{"compound": "C₈H₁₂I₂Se", "space_group": "C2/c, no. 15", "method": "r2SCAN+rVV10", "occupied I 5p band center relative to the valence band maximum [eV]": -1.77}
{"compound": "CeAgKCl₆", "space_group": "P-31c, no. 163", "method": "r2SCAN+rVV10", "occupied Ce 4f band center relative to the valence band maximum [eV]": -1.66, "Cl 3p electron count per atom (filled states)": 5.4, "occupied Cl 3p band center relative to the valence band maximum [eV]": -2.27}
{"compound": "CrCsP₂SeS₆", "space_group": "C2, no. 5", "method": "r2SCAN+rVV10", "occupied Se 4p band center relative to the valence band maximum [eV]": -2.62, "S 3p electron count per atom (filled states)": 4.6, "occupied S 3p band center relative to the valence band maximum [eV]": -2.47}
{"compound": "NpCaRb₂Te₄", "space_group": "P2/m, no. 10", "method": "r2SCAN+rVV10", "occupied Te 5s band center relative to the valence band maximum [eV]": -9.92, "Te 5p electron count per atom (filled states)": 4.9, "occupied Te 5p band center relative to the valence band maximum [eV]": -1.50}
{"compound": "CuYCaTeSe₂", "space_group": "Cmcm, no. 63", "method": "r2SCAN+rVV10", "occupied Te 5p band center relative to the valence band maximum [eV]": -2.84, "Se 4p electron count per atom (filled states)": 4.9, "occupied Se 4p band center relative to the valence band maximum [eV]": -3.08}
{"compound": "UCsI₆", "space_group": "R-3, no. 148", "method": "r2SCAN+U", "occupied I 5p band center relative to the valence band maximum [eV]": -1.21}
{"compound": "CsPuSnI6", "space_group": "P312", "method": "r2SCAN+U", "occupied Sn 5s band center relative to the valence band maximum [eV]": -5.06, "Sn 5p electron count per atom (filled states)": 1.6, "I 5p electron count per atom (filled states)": 5.3, "occupied I 5p band center relative to the valence band maximum [eV]": -1.64}
{"compound": "Ga₂Mg₂SeS₄", "space_group": "P-3m1, no. 164", "method": "r2SCAN+rVV10", "occupied S 3p band center relative to the valence band maximum [eV]": -3.44}
{"compound": "InMnTlI₄", "space_group": "P2₁/m, no. 11", "method": "r2SCAN+U+rVV10", "occupied In 5s band center relative to the valence band maximum [eV]": -2.68, "In 5p electron count per atom (filled states)": 0.9, "I 5p electron count per atom (filled states)": 5.4, "occupied I 5p band center relative to the valence band maximum [eV]": -1.88}
{"compound": "ScZnCsS₃", "space_group": "Cmcm, no. 63", "method": "r2SCAN+rVV10", "occupied S 3p band center relative to the valence band maximum [eV]": -1.98}
{"compound": "ordered GeSe₀.₂₅S₀.₇₅", "space_group": "Pm, no. 6", "method": "r2SCAN+rVV10", "occupied S 3p band center relative to the valence band maximum [eV]": -3.68}
{"compound": "Ag3US4", "space_group": "P2/c", "method": "r2SCAN meta-GGA", "occupied S 3p band center relative to the valence band maximum [eV]": -3.49}
{"compound": "NpCuRbS₃", "space_group": "Cmcm, no. 63", "method": "r2SCAN meta-GGA", "occupied Np 5f band center relative to the valence band maximum [eV]": -0.78, "S 3p electron count per atom (filled states)": 4.7, "occupied S 3p band center relative to the valence band maximum [eV]": -2.68}
{"compound": "Ga₂MnSeS₃", "space_group": "P1, no. 1", "method": "r2SCAN meta-GGA", "occupied Se 4p band center relative to the valence band maximum [eV]": -2.21, "S 3p electron count per atom (filled states)": 4.7, "occupied S 3p band center relative to the valence band maximum [eV]": -2.65}
{"compound": "UK₅Br₈", "space_group": "I-4, no. 82", "method": "r2SCAN+U", "occupied Br 4p band center relative to the valence band maximum [eV]": -2.86}
{"compound": "Lu₅KS₈", "space_group": "C2/m, no. 12", "method": "r2SCAN+rVV10", "occupied S 3p band center relative to the valence band maximum [eV]": -1.86}
{"compound": "AlHgKBr₄", "space_group": "Imma, no. 74", "method": "r2SCAN+rVV10", "occupied Br 4p band center relative to the valence band maximum [eV]": -2.77}
{"compound": "Cu2Ga2TeS3", "space_group": "C2", "method": "r2SCAN meta-GGA", "occupied Te 5s band center relative to the valence band maximum [eV]": -11.62, "Te 5p electron count per atom (filled states)": 4.4, "occupied Te 5p band center relative to the valence band maximum [eV]": -3.14, "S 3p electron count per atom (filled states)": 4.7, "occupied S 3p band center relative to the valence band maximum [eV]": -4.34}
{"compound": "Ba2Zr6BCl17", "space_group": "I4/m", "method": "r2SCAN+rVV10", "occupied Cl 3p band center relative to the valence band maximum [eV]": -4.40}
{"compound": "CuBiSrS₃", "space_group": "Pnma, no. 62", "method": "r2SCAN meta-GGA", "occupied S 3p band center relative to the valence band maximum [eV]": -3.11}
{"compound": "trigonal Ga₂FeS₄", "method": "r2SCAN+rVV10", "occupied S 3p band center relative to the valence band maximum [eV]": -4.27}
{"compound": "Al₂ZnSeS₃", "space_group": "P1, no. 1", "method": "r2SCAN meta-GGA", "occupied S 3p band center relative to the valence band maximum [eV]": -2.38}
{"compound": "KBeSbSe3", "space_group": "P21/m", "method": "r2SCAN+rVV10", "occupied Se 4p band center relative to the valence band maximum [eV]": -2.37}
{"compound": "defect stannite Ga₂ZnS₄", "method": "r2SCAN meta-GGA", "occupied S 3p band center relative to the valence band maximum [eV]": -2.46}
{"compound": "Rb2NaPbBr5", "space_group": "Cmc21", "method": "r2SCAN+rVV10", "occupied Br 4p band center relative to the valence band maximum [eV]": -1.14}
{"compound": "CrSc₂Rb₃S₆", "space_group": "C2/m, no. 12", "method": "r2SCAN meta-GGA", "occupied S 3p band center relative to the valence band maximum [eV]": -1.93}
{"compound": "InAgLa₂S₅", "space_group": "Cmc2₁, no. 36", "method": "r2SCAN meta-GGA", "occupied In 5s band center relative to the valence band maximum [eV]": -6.58, "In 5p electron count per atom (filled states)": 1.6, "S 3p electron count per atom (filled states)": 4.7, "occupied S 3p band center relative to the valence band maximum [eV]": -2.30}
{"compound": "SnCs₂P₂", "space_group": "Ibam, no. 72", "method": "r2SCAN+rVV10", "occupied P 3p band center relative to the valence band maximum [eV]": -1.57}
{"compound": "ordered CsGaTe₀.₅S₁.₅", "space_group": "Cm, no. 8", "method": "r2SCAN+rVV10", "occupied Te 5s band center relative to the valence band maximum [eV]": -9.75, "Te 5p electron count per atom (filled states)": 4.6, "occupied Te 5p band center relative to the valence band maximum [eV]": -1.12, "S 3p electron count per atom (filled states)": 4.8, "occupied S 3p band center relative to the valence band maximum [eV]": -1.99}
{"compound": "InNa₂CsBr₆", "space_group": "R3, no. 146", "method": "r2SCAN+rVV10", "occupied Br 4p band center relative to the valence band maximum [eV]": -1.05}
{"compound": "ZnGaPS", "space_group": "R3m", "method": "r2SCAN meta-GGA", "occupied P 3p band center relative to the valence band maximum [eV]": -2.61, "S 3p electron count per atom (filled states)": 5.0, "occupied S 3p band center relative to the valence band maximum [eV]": -3.32}
{"compound": "InK₃As₂", "space_group": "Ibam, no. 72", "method": "r2SCAN+rVV10", "occupied As 4s band center relative to the valence band maximum [eV]": -9.34, "As 4p electron count per atom (filled states)": 4.3, "occupied As 4p band center relative to the valence band maximum [eV]": -1.04}